Computed values

Mg4PtCu (space group I422)
functional: r²SCAN+SOC
remark: doubtful
density of states within about 0.2 eV of the Fermi level: 0.411 states/eV per atom

Mo4PdSi5 (space group #123)
functional: r2SCAN
density of states within about 0.2 eV of the Fermi level: 0.762 states/eV per atom

In3AlBi4 (space group R3m)
functional: r2SCAN
density of states within about 0.2 eV of the Fermi level: 0.048 states/eV per atom

TaCu (space group #129)
functional: MS-PBEl
density of states within about 0.2 eV of the Fermi level: 0.886 states/eV per atom
mean Fermi velocity: 3.285 10⁵ m/s

VNi3Se4 (space group #215)
functional: mBEEF
density of states within about 0.2 eV of the Fermi level: 1.209 states/eV per atom

Nb2Pt (space group #140), +0.8% (001) biaxial strain
functional: HSE06
density of states within about 0.2 eV of the Fermi level: 0.658 states/eV per atom
energy relative to the unstrained cell: 3.295 meV/atom
mean in-plane stress, positive in tension: 3.738 GPa

CrB4 (space group #71), -0.8% uniaxial deformation along [100]
functional: r2SCAN
density of states within about 0.2 eV of the Fermi level: 0.091 states/eV per atom
energy relative to the unstrained cell: 0.676 meV/atom
uniaxial stress, positive in tension: -3.861 GPa

A15 V3Ge (space group Pm-3n)
functional: PBEsol
density of states within about 0.2 eV of the Fermi level: 1.534 states/eV per atom

Ti2Mo2N3 (space group #139)
functional: PBEsol
density of states within about 0.2 eV of the Fermi level: 0.385 states/eV per atom
shear modulus (Hill average): 181.2 GPa
Young's modulus (Hill average): 454.2 GPa
elastic constant C11: 666.5 GPa
elastic constant C12: 101.6 GPa
elastic constant C13: 138.7 GPa

TaMoRu4Pt2 (space group #139)
functional: HSE06
density of states within about 0.2 eV of the Fermi level: 0.331 states/eV per atom
shear modulus (Hill average): 206.4 GPa
Young's modulus (Hill average): 511.5 GPa
elastic constant C11: 608.2 GPa
elastic constant C12: 127.9 GPa
elastic constant C13: 243.8 GPa

Pd3FeAg2 (space group #123)
functional: HSEsol
density of states within about 0.2 eV of the Fermi level: 0.315 states/eV per atom
spin polarisation near the Fermi level: -37.17 %
largest spin moment on one atom: 3.705 μB

NbNi4 (space group #87)
functional: r2SCAN
density of states within about 0.2 eV of the Fermi level: 1.139 states/eV per atom

TaMn4Ru (space group F-43m)
functional: r2SCAN
density of states within about 0.2 eV of the Fermi level: 0.875 states/eV per atom

SnSTe (space group #186), +1% uniaxial deformation along [1-100]
functional: mBEEF
density of states within about 0.2 eV of the Fermi level: 0.180 states/eV per atom

TiVGeSi3 (space group #5)
functional: PBEsol
density of states within about 0.2 eV of the Fermi level: 0.335 states/eV per atom
shear modulus (Hill average): 124.8 GPa
Young's modulus (Hill average): 297.3 GPa
Drude plasma energy (mean over directions): 3.797 eV
resistivity times mean free path, ρλ (mean over directions): 19.15 10⁻¹⁶ Ω m²
Poisson's ratio (Hill average): 0.191

HfTaNb2C2 (space group P3m1)
functional: HSE06
density of states within about 0.2 eV of the Fermi level: 0.491 states/eV per atom

Ca3PdAl3Ge2 (space group #189)
functional: LDA
remark: doubtful
density of states within about 0.2 eV of the Fermi level: 0.395 states/eV per atom

IrCu2 (space group C2/m)
functional: optB88-vdW
density of states within about 0.2 eV of the Fermi level: 1.233 states/eV per atom

Ba2MoO4 (space group #139)
functional: PBEsol+SOC
density of states within about 0.2 eV of the Fermi level: 0.391 states/eV per atom

TaW2Ru (space group Pm)
functional: HSE06
density of states within about 0.2 eV of the Fermi level: 0.625 states/eV per atom
mean Fermi velocity: 4.809 10⁵ m/s

Ni2C (space group Pnnm)
functional: r²SCAN+rVV10
density of states within about 0.2 eV of the Fermi level: 0.233 states/eV per atom

TaIrZn (space group #44)
functional: HSE06
density of states within about 0.2 eV of the Fermi level: 0.400 states/eV per atom
mean Fermi velocity: 6.277 10⁵ m/s

Rb2TaCl6 (space group #225)
functional: LDA
density of states within about 0.2 eV of the Fermi level: 0.831 states/eV per atom

Pt7Cu (space group #225)
functional: BEEF-vdW
density of states within about 0.2 eV of the Fermi level: 1.365 states/eV per atom